According to LAK ΔSCF on r2SCAN geometries, a Zn atom (neighbours O at 1.89, 1.92, 1.99 and 2.03 Å; nearest metal Zn at 2.68 Å; 2.38 Å from the defect) at interstitial H (charge +1; as a hydroxyl; nearest metals Zn at 2.4 Å, Zn at 2.4 Å, Zn at 2.5 Å, Zn at 2.6 Å and In at 2.6 Å) in amorphous InZnO_x (In/Zn = 1/2) (remark: not checked against measurements; a learned potential made the glass; without the cell's charged background, about 0.2 eV higher per unit of positive charge) has a core-electron binding energy shift ΔCEBE of Zn 2p from the Zn mean in the defect-free film of 0.43 eV.